Computed values

At the HSE level, a Lu self-interstitial in cubic lutetium sesquioxide (remark: further charges may be stable) shows a ZPL (h⁺ capture at q = +2) of 3.91 eV, a reorganisation energy λ for hole capture by a centre of charge +2 of 0.97 eV, an average phonon energy for hole capture in charge state +2 of 49 meV, a lower bound on the HR factor for hole capture at charge +2 of 19.6, a classical energy barrier for hole capture by multiphonon emission at charge +2 of 2.23 eV and an emission peak energy for radiative hole capture in charge state +2 of 2.94 eV.
According to r²SCAN+rVV10 with HSE06 band edges, a Cr dopant on a Mg site in MgInAlTe₄ (space group I-4) has a charge-state transition level (0/+) referenced to the VBM of 0.50 eV, a charge-state transition level (0/+) under the CBM of 1.68 eV, a charge-state transition level (-/0) referenced to the VBM of 1.42 eV and a charge-state transition level (-/0) under the CBM of 0.76 eV.
At the r²SCAN level, the (110) surface of BaHo2PdO5 (space group P4/mbm) (ending in half a plane of Ba2O2 over Ho) shows a vertical relaxation of surface oxygen (negative towards the centre of the slab) of -0.03 Å.
At the r²SCAN with HSE06 band edges level, a Gd dopant on a Zr site in zirconium(IV) silicate (ZrSiO₄) (space group I4₁/amd) (remark: further charges may be stable; 4f levels left out) shows a charge-state transition level (-/0) referenced to the VBM of 0.80 eV and a charge-state transition level (-/0) under the CBM of 5.64 eV.
At the HSE level, a defect pair of an O dopant on a C site and an O dopant on a C site in 4H-carborundum shows a spin magnetic moment in the +2 charge state of 0 Bohr magnetons, a spin magnetic moment in the 0 charge state of 0 Bohr magnetons and a spin magnetic moment in the -1 charge state of 1 Bohr magnetons.
At the r²SCAN with HSE06 band edges level, a N dopant on an O site in silver indium tungsten oxide (AgInW₂O₈) (space group P2/c) (Wyckoff position 4g (0.38, 0.12, 0.9), chemical potential limit giving the lowest defect formation energy) shows an energy of formation for net charge +1 with the electron chemical potential at the VBM of 4.04 eV, an energy of formation for net charge 0 with the electron chemical potential at the VBM of 4.46 eV and an energy of formation for net charge -1 with the electron chemical potential at the VBM of 5.29 eV.
At the DD-RSH-CAM level, a Sb dopant on a Sn site in Mg₂Sn₂As₃P (space group C2) shows a charge-state transition level (0/+) referenced to the VBM of 1.49 eV and a charge-state transition level (0/+) under the CBM of 0.16 eV.
According to r²SCAN+U, NdNiB₅O₁₀(10-1) (space group P2₁/c) (top layer O, then B (out of BO), half a plane of O, O (out of BO) and O, from the bulk band edges) (remark: 4f levels left out) has an EA of 3.92 eV.
According to HSE, ordered Mg₀.₂Cd₀.₈Te(100) (space group I-4m2) (top layer MgCd₄Te₅, then MgCd₄Te₅, from the bulk band edges) has an EA of 4.00 eV.
According to r²SCAN+rVV10, C₂₆H₃₈CuN₄O₈ (space group P1) has a layer thickness z_max − z_min from atomic coordinates of 8.52 Å, a stacking period per layer in the parent crystal of 6.39 Å and a shortest interlayer contact of 2.11 Å.
According to r²SCAN, a defect pair of an Y dopant on a Hf site and a N dopant on an O site in monoclinic hafnium(IV) oxide (remark: the host may rearrange around N_O–Y_Hf(+1)) has a charge-state transition level (2-/+) referenced to the VBM of 1.24 eV.
At the r²SCAN+rVV10 with HSE06 band edges level, a Cu interstitial defect in SiS2-type beryllium diiodide (chemical potentials set by the host's decomposition products) shows an energy of defect formation with the Fermi level at the gap centre of 2.25 eV.
At the r²SCAN level, BaSrCaMgSi₂O₈(11-20) (space group P3m1) (top layer 2 O, then BaSrCaMgSi₂O₄) shows a surface energy γ of 1.05 J/m².
According to r²SCAN with HSE06 band edges, a Pm dopant on a Cd site in ordered Cd₀.₅Zn₀.₅S (space group Pna2₁) (remark: 4f levels left out) has a charge-state transition level (0/+) referenced to the VBM of 2.65 eV and a charge-state transition level (0/+) under the CBM of 0.03 eV.
At the r²SCAN with HSE06 band edges level, interstitial H in Bi10Mo3O24 (space group C2) shows a ZPL (h⁺ capture at q = 0) of 2.72 eV, a reorganisation energy λ for hole capture by a centre of charge 0 of 0.91 eV, an average phonon energy for hole capture in charge state 0 of 71 meV, a classical energy barrier for hole capture by multiphonon emission at charge 0 of 0.90 eV, an emission peak energy for radiative hole capture in charge state 0 of 1.81 eV and a luminescence band width at 300 K for capture of a hole by the defect with charge 0 of 0.64 eV.
According to r²SCAN+rVV10 with HSE06 band edges, a Li dopant on a Cd site in ordered Mg₀.₂Cd₀.₈S (space group R3m) (position 3a, x/a = 0, y/b = 0, z/c = 0.8) has a number of unpaired electrons per defect of charge +1 of 0.00, a number of unpaired electrons per defect of charge 0 of 1 and a number of unpaired electrons per defect of charge -1 of 0.00.